Calculated properties

r2SCAN gives the (101) surface of perovskite CuSeO3 (space group Pnma) (ending in O over 2 Se, 2 O and 2 O) a shift of the outer O atoms toward the vacuum, relative to the slab midplane of -0.16 Å.
r2SCAN gives the (101̄1) Eu₃Cu₂Zn₂P₄ surface (space group No. 164) (top layer Eu (out of EuP), then Cu, P (out of EuP) and P) a shift of the outer Eu atoms toward the vacuum, relative to the slab midplane of -0.12 Å.
r2SCAN+rVV10 gives the (010) IOF₃ surface (space group No. 19) (top layer F, then F, I and O) a shift of the outer F atoms toward the vacuum, relative to the slab midplane of -0.01 Å.
r2SCAN predicts that the (100) In₂GeS₄ surface (space group No. 12) (top layer half a layer of Ge, then S) has a shift of the outer Ge atoms toward the vacuum, relative to the slab midplane of -0.37 Å.
r2SCAN gives the (001) ordered MnNi₂Ga₀.₅Al₀.₅ surface (space group No. 123) (top layer half a layer of MnGa, then 2 Ni) a shift of the outer Mn atoms toward the vacuum, relative to the slab midplane of -0.13 Å and a shift of the outer Ga atoms toward the vacuum, relative to the slab midplane of -0.26 Å.
r2SCAN predicts that the (011) TbAl₄ surface (space group No. 74) (top layer half a layer of Al, then Al and Al) has a shift of the outer Al atoms toward the vacuum, relative to the slab midplane of -0.41 Å.
r2SCAN gives the (101̄0) dhcp La surface (space group No. 194) (top layer half a layer of La, then La) a shift of the outer La atoms toward the vacuum, relative to the slab midplane of -0.45 Å.
r2SCAN gives the (100) double perovskite Ba₂MgUO₆ surface (top layer half a layer of Ba₂O₂, then MgUO₄) a shift of the outer O atoms toward the vacuum, relative to the slab midplane of -0.03 Å and a shift of the outer Ba atoms toward the vacuum, relative to the slab midplane of -0.31 Å.
r2SCAN+U gives the (011̄2) NiRuF₆ surface (space group No. 148) (top layer half a layer of F, then 2 F, NiRu, 2 F, 2 F and 2 F) a shift of the outer F atoms toward the vacuum, relative to the slab midplane of 0.00 Å.
r2SCAN+rVV10 predicts that the (110) Cu₂HgSnSe₄ surface (space group No. 31) (top layer Se, then Hg) has a shift of the outer Se atoms toward the vacuum, relative to the slab midplane of -0.06 Å.
r2SCAN gives the (201̄) Ti₆CO₃N₂ surface (space group No. 12) (top layer half a layer of O, then 3 Ti) a shift of the outer O atoms toward the vacuum, relative to the slab midplane of -0.25 Å.
r2SCAN predicts that the (101̄0) NiAs-type AlAs surface (top layer As, then 2 Al) has a shift of the outer As atoms toward the vacuum, relative to the slab midplane of 0.34 Å.
r2SCAN predicts that the (101̄0) Ca₃Ir(CN)₃ surface (space group No. 176) (top layer N, then Ca) has a shift of the outer N atoms toward the vacuum, relative to the slab midplane of 0.09 Å.
r2SCAN gives the (021) YSc₄O surface (space group No. 63) (top layer Sc, then Sc and ScO) a shift of the outer Sc atoms toward the vacuum, relative to the slab midplane of 0.06 Å.
r2SCAN gives the (001) surface of LaRu2P2 (space group I4/mmm) (ending in half a plane of La over P) a shift of the outer La atoms toward the vacuum, relative to the slab midplane of -0.42 Å.
r2SCAN+U predicts that the (112) FePO₄-II surface (top layer O, then O, O and PO) has a shift of the outer O atoms toward the vacuum, relative to the slab midplane of 0.01 Å.
r2SCAN+rVV10 gives the (010) CsDyCdTe₃ surface (space group No. 63) (top layer half a layer of Cs, then 2 Te) a shift of the outer Cs atoms toward the vacuum, relative to the slab midplane of -0.34 Å.
r2SCAN predicts that the (100) surface of W3CoB3 (space group Cmcm) (ending in W3CoB3 over W3CoB3) has a shift of the outer W atoms toward the vacuum, relative to the slab midplane of -0.12 Å, a shift of the outer Co atoms toward the vacuum, relative to the slab midplane of -0.03 Å and a shift of the outer B atoms toward the vacuum, relative to the slab midplane of -0.08 Å.
r2SCAN predicts that the (100) SrCaSi surface (space group No. 62) (top layer Sr, then Ca) has a shift of the outer Sr atoms toward the vacuum, relative to the slab midplane of -0.28 Å.
r2SCAN predicts that the (001) ScAlO₃ perovskite surface (space group No. 62) (top layer 2 O, then O) has a shift of the outer O atoms toward the vacuum, relative to the slab midplane of -0.13 Å.
r2SCAN predicts that the (100) Co₂FeAl surface (space group No. 123) (top layer half a layer of Co, then FeAl) has a shift of the outer Co atoms toward the vacuum, relative to the slab midplane of 0.02 Å.
r2SCAN predicts that the (100) CsCl-type LaAg surface (top layer half a layer of Ag, then La) has a shift of the outer Ag atoms toward the vacuum, relative to the slab midplane of -0.13 Å.
r2SCAN gives the (100) surface of BaAl4O7 (space group Pnma) (ending in 2 O over BaAl2O) a shift of the outer O atoms toward the vacuum, relative to the slab midplane of 0.08 Å.
r2SCAN+rVV10 predicts that the (001) surface of Cd2SnAs4 (space group Pnma) (ending in 2 As over 2 Cd) has a shift of the outer As atoms toward the vacuum, relative to the slab midplane of 0.24 Å.